{"compound": "hydroxylated m-ZrO2(-111) with 4.5 × 10¹⁴ bridging OH/cm²", "system": "tricarbonyl(trimethylenemethane)ruthenium adsorbed on a full inhibitor layer of acetylacetone (enol) (bound by Hacac + OH* → C5H7O2* + H2O; 3.0 per nm²), less one molecule per cell,, 1.33 nm² of surface per supercell", "method": "HSE06-D3(BJ)//r²SCAN+rVV10", "remark": "not checked against measurements; the reference layer relaxed to a lower form", "E_ads of the molecule (negative = bound) [eV]": -0.67}
{"compound": "methyl-terminated amorphous SiO2 with residual OH (2.8 Si-CH3 and 1.4 OH per nm²), a model of SiOCH", "system": "tricarbonyl(trimethylenemethane)ruthenium adsorbed on a full inhibitor layer of bis(dimethylamino)dimethylsilane (bound by SiMe2(NMe2)2 + H* → SiC4H12N* + C2H7N; 0.7 per nm²), 1.45 nm² of surface per supercell", "method": "HSE06-D3(BJ)//r²SCAN+rVV10", "remark": "not checked against measurements; one patch of a glass that a learned potential made; the slab may have a lower form", "E_ads of the molecule (negative = bound) [eV]": -0.67}
{"compound": "amorphous TiO2 with 4.1 OH per nm²", "system": "bis(acetylacetonato)dioxomolybdenum adsorbed, 1.46 nm² cell", "method": "HSE06-D3(BJ)//r²SCAN+rVV10", "remark": "not checked against measurements; a lower, reacted state exists; one patch of a glass that a learned potential made", "E_ads of the molecule (negative = bound) [eV]": -1.94}
{"compound": "Cu(111) (clean surface)", "system": "(cyclopentadienyl)tris(dimethylamido)hafnium adsorbed on a full inhibitor layer of 1-hexyne (bound by BuCCH → C6H9* + ½ H2; 6.1 per nm²), less one molecule per cell,, 1.48 nm² of surface per supercell", "method": "optB88-vdW//r²SCAN+rVV10", "remark": "not checked against measurements", "E_ads of the molecule (negative = bound) [eV]": -0.94}
{"compound": "amorphous Al2O3 film surface with an areal OH density of 7.2/nm²", "system": "MoO2Cl2 adsorbed on a full inhibitor layer of dichlorodimethylsilane (bound by SiMe2Cl2 + H* → SiC2H6Cl* + HCl; 3.6 per nm²), 1.11 nm² of surface per supercell", "method": "HSE06-D3(BJ)//r²SCAN+rVV10", "remark": "not checked against measurements; one patch of a glass that a learned potential made; the slab has a lower form", "E_ads of the molecule (negative = bound) [eV]": -0.54}
{"compound": "4H-SiC(0001) slab with every top-layer silicon atom terminated by one hydrogen atom", "system": "butanethiol adsorbed, 0.98 nm² of surface per supercell", "method": "optB88-vdW//r²SCAN+rVV10", "remark": "not checked against measurements; on the hexagonally stacked one of this polytype's two terraces", "E_ads of the molecule (negative = bound) [eV]": -0.51}
{"compound": "W(110) (clean surface)", "system": "MoOF4 adsorbed on a full inhibitor layer of acetic acid (bound by AcOH → C2H3O2* + ½ H2; 7.4 per nm²), less one molecule per cell,, 1.48 nm² of surface per supercell", "method": "r²SCAN+rVV10", "remark": "not checked against measurements; the inhibitors move aside, over an unknown barrier", "E_ads of the molecule (negative = bound) [eV]": -2.13}
{"compound": "OH-terminated a-MoO3 (4.1 OH/nm²) as a model for molybdenum native oxide", "system": "(cyclopentadienyl)trimethoxohafnium adsorbed, 1.46 nm² of surface per supercell", "method": "r²SCAN+rVV10", "remark": "not checked against measurements; includes a rearrangement of the surface; one patch of a glass that a learned potential made", "E_ads of the molecule (negative = bound) [eV]": -2.07}
{"compound": "Mo(110) (clean surface)", "system": "HfCl4 adsorbed on a full inhibitor layer of 3-hexyne (bound by hexyne → C6H9* + ½ H2; 3.3 per nm²), less one molecule per cell,, 1.54 nm² of surface per supercell", "method": "r²SCAN+rVV10", "remark": "not checked against measurements; it binds more strongly between the inhibitors", "E_ads of the molecule (negative = bound) [eV]": -0.54}
{"compound": "a-Si3N4 with 4.3 NH2/nm² and 4.3 NH/nm²", "system": "Mo(CO)6 adsorbed on a full inhibitor layer of benzotriazole (bound by benzotriazole + NH2* → C6H4N3* + NH3; 3.4 per nm²), 1.16 nm² of surface per supercell", "method": "rev-vdW-DF2//r²SCAN+rVV10", "remark": "not checked against measurements; one patch of a glass that a learned potential made; the slab has a lower form", "E_ads of the molecule (negative = bound) [eV]": -0.50}
{"compound": "Ru(0001) (clean surface)", "system": "tetrakis(dimethylamido)hafnium adsorbed on a full inhibitor layer of 1-hexyne (bound by BuCCH → C6H9* + ½ H2; 6.3 per nm²), less one molecule per cell,, 1.57 nm² of surface per supercell", "method": "r²SCAN+rVV10", "remark": "not checked against measurements", "E_ads of the molecule (negative = bound) [eV]": -0.60}
{"compound": "a-WO3 with 4.1 OH/nm² (W native oxide model)", "system": "MoCl5 adsorbed on a full inhibitor layer of butanethiol (bound by BuSH + OH* → C4H9S* + H2O; 4.1 per nm²), 1.46 nm² of surface per supercell", "method": "optB88-vdW//r²SCAN+rVV10", "remark": "not checked against measurements; one patch of a glass that a learned potential made", "E_ads of the molecule (negative = bound) [eV]": -0.85}
{"compound": "amorphous Ta2O5 film surface with an areal OH density of 4.7/nm²", "system": "butanethiol adsorbed, 1.27 nm² of surface per supercell", "method": "optB88-vdW//r²SCAN+rVV10", "remark": "not checked against measurements; one patch of a glass that a learned potential made; the slab has a lower form", "E_ads of the molecule (negative = bound) [eV]": -1.41}
{"compound": "AlN(0001) with 75% of the surface Al atoms bearing NH2 and 25% bearing NH3", "system": "aniline adsorbed, 1.00 nm² of surface per supercell", "method": "r²SCAN+rVV10", "remark": "not checked against measurements; the polar slab has an unscreened field", "E_ads of the molecule (negative = bound) [eV]": -0.66}
{"compound": "clean Si(100)-p(2×2) with buckled dimers", "system": "BCl3 adsorbed, 1.18 nm² of surface per supercell", "method": "rev-vdW-DF2//r²SCAN+rVV10", "remark": "this method missed its lab check on desorption", "E_ads of the molecule (negative = bound) [eV]": -0.99}
{"compound": "bare TiN(100)", "system": "MoCl5 adsorbed on a full inhibitor layer of trimethoxy(phenyl)silane (bound by SiPh(OMe)3 → SiC8H11O2* + CH3O*; 1.1 per nm²), 1.78 nm² cell", "method": "r²SCAN+rVV10", "remark": "not checked against measurements; its electronic state is in doubt", "E_ads of the molecule (negative = bound) [eV]": -7.10}
{"compound": "amorphous HfO2 film surface with an areal OH density of 6.7/nm²", "system": "HfI4 adsorbed on a full inhibitor layer of aniline (bound by aniline + OH* → C6H6N* + H2O; 4.2 per nm²), less one molecule per cell,, 1.19 nm² of surface per supercell", "method": "ωB97M-V//r²SCAN+rVV10", "remark": "not checked against measurements; one patch of a glass that a learned potential made", "E_ads of the molecule (negative = bound) [eV]": -0.91}
{"compound": "bare Pt(111)", "system": "HfCl4 adsorbed on a full inhibitor layer of acetic acid (bound by AcOH → C2H3O2* + ½ H2; 7.2 per nm²), less one molecule per cell,, 1.67 nm² cell", "method": "rev-vdW-DF2//r²SCAN+rVV10", "remark": "not checked against measurements", "E_ads of the molecule (negative = bound) [eV]": -0.75}